DFT results

YFeNiSi2 (space group I-4m2) was studied in DFT (r2SCAN), where its mean atoms-in-molecules (AIM) charge on Y equals 1.73 e, its mean atoms-in-molecules (AIM) charge on Fe equals -0.29 e, its mean atoms-in-molecules (AIM) charge on Ni equals -0.64 e and its mean atoms-in-molecules (AIM) charge on Si equals -0.40 e.
Within DFT (r2SCAN), TlCu2O10Se2 (space group C2/m) is found to have a DOS at E_F with SOC of 0.07 per eV per atom.
Within DFT (r2SCAN), PaCuBaS4 (space group P21/m) is found to have a volume of 23.2 Å3/atom.
Within r2SCAN+rVV10, C12H14Cl2 (space group P21/c) is found to have a C–H nearest-neighbor distance of 1.09 Å, a NN C–C separation of 1.35 Å and a C–Cl nearest-neighbor distance of 1.73 Å.
Zn2CuPtBa4 (space group P-6m2) was studied in r2SCAN+rVV10, where its elastic stiffness C11 equals 32.3 GPa, its elastic stiffness C12 equals 19.9 GPa, its elastic stiffness C13 equals 7.3 GPa, its elastic stiffness C33 equals 14.1 GPa and its elastic stiffness C44 equals 2.8 GPa.
Within DFT (r2SCAN), GaMnTl2O6 (space group P1) is found to have a number of electrons in occupied 4s states per Ga atom of 0.5, a gallium 4s band centre (filled states only, valence band top at zero) of -7.04 eV, a number of electrons in occupied 4p states per Ga atom of 0.7, a gallium 4p band centre (filled states only, valence band top at zero) of -5.18 eV, a number of electrons in occupied 2p states per O atom of 4.9 and an oxygen 2p band centre (filled states only, valence band top at zero) of -3.66 eV.
Within hybrid DFT (HSE06), CaYS2 (space group P63/mmc) is found to have a calculated VBM–CBM gap of 0.00 eV.
MnNiPtGa (space group F-43m) was studied in DFT (r2SCAN), where its absolute local spin moment on Mn including SOC equals 3.86 Bohr magnetons, its absolute local spin moment on Ni including SOC equals 0.56 Bohr magnetons, its absolute local spin moment on Pt including SOC equals 0.23 Bohr magnetons and its total spin magnetic moment with spin-orbit coupling equals 4.67 μB per formula unit.